compound  space group  functional  remark  result
TiRh7  Fm-3m  DFT (r2SCAN)  -  width of the hyperbolic range of photon energy 0.00 eV; chroma C* 3; lightness L* 89; redness a* -1; yellowness b* 3; least plasma energy over polarisations 7.11 eV
Cs2LaAcO4  P-3m1  hybrid DFT (HSE06)  -  calculated least direct gap 4.08 eV; density 6.59 g/cm³; energy above competing phases 7 meV/atom
ErNb4C5  P-1  DFT (r2SCAN)  4f moments left out  net magnetic moment 0.00 μB/atom
Y2RuCl2  R-3m  r2SCAN+rVV10  -  formation energy -1.46 eV/atom
BaSrNH  P3m1  r2SCAN+rVV10  -  change of the mean refractive index with pressure 25.62 10⁻³ per GPa; largest stress-optic coefficient 49.25 per TPa; largest acousto-optic figure of merit for longitudinal sound 45.62 10⁻¹⁵ s³/kg; largest Brillouin figure n⁷p²/ρv 1514 10⁻⁹ m² s/kg
BaHfS3  Pnma  DFT (r2SCAN)  -  net magnetic moment 0.00 μB/atom
NaAcPd4  F-43m  DFT (r2SCAN)  -  calculated band gap 0.00 eV
NaBaNiGe  Cmcm  DFT (r2SCAN)  -  share of sunlight that a flat surface absorbs 43 %; plasmonic quality −ε1/ε2 at 633 nm 0.49; reflectance at 633 nm 50 %; transmittance of daylight through a film 10 nm thick 54 %; contrast of the reflectance between polarisations at 633 nm 3 points; mean ε2 of the transitions between bands from 800 to 2500 nm 27.3